Simulation summary

- reaction Ti(CH3)Cp2* → Ti(CH3)(Cp)* + (Cp)* on Al-terminated Al3Ti(110): RPBE//rev-vdW-DF2 (remark: DFT didn't follow the whole path) activation barrier from the adsorbed reactant 1.16 eV
- gaseous GeH3(OtBu), name: (tert-butoxy)germane: PBE0-D3(BJ)//ωB97X-D3(BJ) (remark: not checked against measurements) vertical ionization energy 9.40 eV, adiabatic ionization energy 8.88 eV
- amorphous In2O3, O atom (bonded to 3 In; 3.83 Å from the defect) (the higher in coupling of 2 such) at an O vacancy (charge +2; the missing O was bonded to 3 In; nearest metals In at 2.4 Å, In at 2.6 Å, In at 2.8 Å, In at 3.8 Å and In at 3.9 Å): HSE06 on r2SCAN geometries (remark: such values missed their lab check; a learned potential made the glass) quadrupole coupling C_Q of ¹⁷O 5.76 MHz
- SiICH3 on the Si-terminated (10-12) surface of NbSi2: r2SCAN+rVV10//rev-vdW-DF2 (remark: the same calculation in rev-vdW-DF2 missed its lab check; some starts fell apart, so it may be short-lived) formation energy (against CH4(g), SiH4(g), HI(g) and H2(g)) -1.37 eV
- amorphous Al2O3 with 7.2 OH per nm², tetrakis(tert-butoxo)hafnium adsorbed, 2.22 nm² cell: r2SCAN+rVV10 (remark: includes a surface proton's move; one patch of a glass that a learned potential made; the slab has a lower form) shortest distance from the molecule's O to the surface's Al 1.88 Å, shortest distance from the molecule's Hf to the surface's O 2.15 Å, shortest distance from the molecule's O to the surface's H 1.55 Å, elongation of the molecule's most stretched Hf-O bond on adsorption 13 %, net Bader charge of the adsorbed molecule -0.05 e
- hexagonal La2O3 (P-3m1), Ce on La's site: r2SCAN distance from the Ce atom to its nearest neighbour, O (charge +1) 2.29 Å, displacement of the Ce atom from the lattice site (charge +1) 0.01 Å, distance from the Ce atom to its nearest neighbour, O (charge 0) 2.34 Å, displacement of the Ce atom from the lattice site (charge 0) 0.02 Å
- amorphous SiO2 with one OH group to six Si (modelled as Si36O75H6), reaction Si-O + HF → Si-F + H-O of one molecule with one Si-O bond, mean over 3 typical bonds: r2SCAN on r2SCAN+rVV10 geometries (remark: barely checked against measurements; the glass is a bond-switching model; probably about 0.2 eV too low, to judge by coupled cluster on molecules; at some sites the attacked bond doesn't fully break) transition-state energy (relative to the free gas and the empty glass) 1.05 eV, activation barrier (from the molecule's lowest state beside the bond) 1.13 eV
- wurtzite-type AlN with calcium substituted on 4.17% and tantalum on 2.08% of the cation sites, 0 GPa, Al45Ca2TaN48 quasirandom supercell, single configuration: LDA (remark: the same calculation in r2SCAN+rVV10 missed its lab check) optical permittivity perpendicular to c 4.65, optical permittivity along c 4.90
- gas-phase reaction Sb(tBu)3 → Sb(tBu)2 + tBu: a collision-limit estimate on CCSD(T)//PBE0-D3(BJ) (remark: not checked against measurements) log10 of an upper bound on the high-pressure rate constant in s⁻¹ (200 °C) -1.2, log10 of an upper bound on the high-pressure rate constant in s⁻¹ (300 °C) 2.6, log10 of an upper bound on the high-pressure rate constant in s⁻¹ (400 °C) 5.3
- 4H-SiC (P63mc), O on C's site, in its lowest form at each charge: DD-r2SCAN (remark: not checked against measurements) transition level above valence band (+2/+1) 2.17 eV, pressure coefficient of the transition level's height above the valence band (+2/+1) 18 meV/GPa, pressure coefficient of the transition level's depth below the conduction band (+2/+1) -15 meV/GPa
- low-density non-crystalline InGaZnO4 (mass density 5.24 g/cm³), O atom (bonded to 2 In, 1 Ga and 1 Zn; 2.53 Å from the defect) at an O vacancy holding two H (charge 0; as two H on metals; the missing O was bonded to 2 In and 2 Zn; nearest metals Zn at 2.1 Å, In at 2.2 Å, Zn at 2.6 Å, In at 3.2 Å and Ga at 3.4 Å): HSE06 on r2SCAN geometries (remark: such values missed their lab check; a learned potential made the glass; includes a lasting rearrangement of the glass) quadrupole coupling C_Q of ¹⁷O 0.97 MHz
- bare Ta(110), ordered monolayer of the carboxylic acid C5H10O2 (R-COOH → RCOO* + ½ H2, R = butyl), 5.21 molecules per nm², 2 per cell: r2SCAN+rVV10 on rev-vdW-DF2 geometries (remark: not checked against measurements) work function of the uncoated surface 5.02 eV
- Rh (metallic rhodium), Mo(Rh)-V(Rh), lowest-energy structure on the migration pathway: PBEsol (remark: this method missed its lab check) relaxation volume -3.3 Å³
- bare Pt(111), dicarbonyl(cyclopentadienyl)(ethyl)ruthenium adsorbed, 1.07 nm² cell: transition-state theory on r2SCAN+rVV10 (remark: its electronic state is in doubt) Arrhenius activation energy of molecular desorption (250 °C) 2.63 eV, log10 of the prefactor of molecular desorption in s⁻¹ (250 °C) 19.4, log10 of the rate constant of molecular desorption in s⁻¹ (150 °C) -11.9, log10 of the rate constant of molecular desorption in s⁻¹ (250 °C) -5.9, log10 of the rate constant of molecular desorption in s⁻¹ (350 °C) -1.9, log10 of the rate constant of molecular desorption in s⁻¹ (450 °C) 1.0
- NH2(a) → NH(a) + H(a) on RhAl(110)-Al/Rh: optB88-vdW//rev-vdW-DF2 (remark: not checked against measurements) reaction energy (each species adsorbed separately) -0.22 eV
- SiClF3 on the Si-terminated (111) surface of NiSi2: detailed balance with unit sticking on r2SCAN+rVV10//rev-vdW-DF2 (remark: the same calculation in rev-vdW-DF2 missed its lab check on binding energies) log10 of the desorption rate constant in s⁻¹ (200 °C) 13.1, log10 of the desorption rate constant in s⁻¹ (300 °C) 13.4, log10 of the desorption rate constant in s⁻¹ (400 °C) 13.6